First-principles data

With PBEsol on rescaled r2SCAN geometries, we obtain for decohesion at a (100) layer of sulfur atoms substituting for molybdenum in molybdenum [Im-3m, No. 229] (2.52 S per nm² or 1 per 4 primitive cells of the plane, neutral cell, cut between atomic planes 1.58 Å apart) (remark: not checked against measurements; may be of another magnetic state) a relaxed work of separation (both faces together) of 5.96 J/m².
Calculations on decohesion at a (111) layer of hafnium atoms substituting for iridium in iridium [Fm-3m, No. 225] (3.91 Hf per nm² or 1 per 4 primitive cells of the plane, neutral cell, cut between atomic planes 2.22 Å apart) with RPBE on rescaled r2SCAN geometries (remark: not checked against measurements) yield a relaxed work of separation (both faces together) of 4.12 J/m².
Calculations on decohesion at a (111) layer of silver atoms substituting for copper in copper [Fm-3m, No. 225] (6.03 Ag per nm² or 1 per 3 primitive cells of the plane, neutral cell, cut between atomic planes 2.06 Å apart) with PBEsol on rescaled r2SCAN geometries (remark: not checked against measurements) yield a relaxed work of separation (both faces together) of 2.80 J/m².
Calculations on decohesion between adjacent (100) planes in copper dialuminide [I4/mcm, No. 140] (C16 structure, a cut that shares one atomic plane's atoms between the two sides, with Al outermost on both sides) with RPBE on rescaled r2SCAN geometries (remark: not checked against measurements) yield a relaxed work of separation (both faces together, in the 1×1 cell) of 2.36 J/m².